IrMoO5 (space group No. 38)
functional: r2SCAN+rVV10+SOC
remark: doubtful: the average over energy may be far from the value at the Fermi level itself, and can even change the other way
density of states within about 0.4 eV of the Fermi energy: 0.299 states/eV per atom

ZnSnPSb (space group No. 24)
functional: HSE
computed largest gap near EF: 0.529 eV
computed energy gap between occupied and unoccupied states: 0.529 eV

Ni3GaTe2 (space group No. 194)
functional: DFT-LDA
computed band gap: 0.00 eV

Ru3PtGeSi3, (110)-oriented film, approximately 11 Å thick, with Ga on the outermost Si sites
functional: EV93
work function Φ: 4.11 eV

Sc6NiGa2 (space group No. 189), neutral Ga monovacancy, vs. pure elements, 27 atoms/cell
functional: r²SCAN
remark: doubtful
formation energy E_f: 2.56 eV

dibismuth tritelluride (Bi2Te3) (space group No. 160), 2D form, 1L nanosheet
functional: HSE06+D3
average nearest-neighbor distance ⟨dNN⟩: 3.082 angstrom
distance between the outermost atomic planes: 7.569 angstrom
lattice parameter a: 4.354 angstrom

Ag5Se2S (space group No. 44)
functional: PET-OMAD-S (machine-learned potential)
remark: without LO-TO splitting
highest-frequency Γ mode without LO–TO splitting: 244 1/cm

La8PtPd5 (space group I-4), Ni substituting for Pd (site 1 of 2), 1 in 10
functional: r²SCAN
density of states within about 0.4 eV of the Fermi energy: 0.951 states/eV per atom

CoCu8 (space group No. 139)
functional: vdW-DF-C09
net magnetic moment μ: 0.13 Bohr magnetons per atom

Si5C (space group No. 10), neutral Si monovacancy (site 1 of 5), supercell of 24 atoms
functional: r²SCAN
average outward displacement of the defect's nearest neighbors: 0.124 angstrom
largest displacement magnitude among host-lattice atoms: 0.522 angstrom

LuBiO4 (space group No. 13), (001) surface plane, 10.8-Å-thick slab
functional: rev-vdW-DF2
remark: doubtful: it includes the strain energy of another functional's geometry
E_surf: 1.21 J/m^2

Hf2TiIrO8 (space group No. 35)
functional: GGA-PBEsol
computed band gap: 0.00 eV

MgNiP2O7 (space group No. 5), neutral O monovacancy (site 3 of 4), supercell of 33 atoms
functional: GGA-PBEsol
remark: doubtful: two programs disagree under PBEsol
computed energy gap between occupied and unoccupied states: 0.835 eV

IrCoCuAl (space group No. 216), (110) surface plane, 4.1-Å-thick slab
functional: vdW-DF
remark: doubtful: it includes the strain energy of another functional's geometry
E_surf: 1.82 J/m^2

YFe2GeP (space group No. 107), (100) surface plane, 5.8-Å-thick slab
functional: HSE
density of states within about 0.2 eV of the Fermi energy: 0.324 states/eV per atom
spin polarisation in the vicinity of the Fermi level: 27.15 %
maximum site-projected spin moment: 2.811 μB

cadmium metatantalate (CdTa2O6) (space group No. 12)
functional: r²SCAN
bulk modulus B: 121 GPa

Mg4PtCu (space group No. 97), (100) surface plane, 6.4-Å-thick slab
functional: HSE12s
work function Φ: 3.21 eV

CdSn2Te3 (space group No. 139), Ge substitutional on Sn, 1 in every 10 substituted
functional: r²SCAN
energy of substitution: 0.53 eV

imiterite (Ag2HgS2) (space group No. 14), (010) surface plane, 15.7-Å-thick slab
functional: HSE
ionization energy: 6.02 eV

Hf4ZrS5Se5 (space group No. 8), As substitutional on Se (site 5 of 5), 1 in every 10 substituted
functional: HSE06+D3(BJ)
computed largest gap near EF: 0.725 eV
computed energy gap between occupied and unoccupied states: 0.000 eV

IrRhZnAl (space group No. 216), Pt substitutional on Rh, 1 in every 8 substituted
functional: GGA-PBEsol
density of states within about 0.4 eV of the Fermi energy: 0.271 states/eV per atom

Ca2AgIn, (100)-oriented film, ~10 Å slab cut parallel to {110} of the cubic parent structure, with Ba occupying the outermost Ca sites
functional: r²SCAN
work function Φ: 2.46 eV

Ga5As4Sb (space group I-4), (100) surface, 9.1 Å film
functional: r2SCAN+D3(BJ)-ATM
remark: doubtful: it includes the strain energy of another functional's geometry
E_surf: 1.08 J/m^2

Na2BiSbTe4 (space group No. 10), Ti substitutional on Sb, 1 in every 4 substituted
functional: GGA-PBEsol
total magnetic moment per cell: 1 μB
maximum site-projected spin moment: 0.871 μB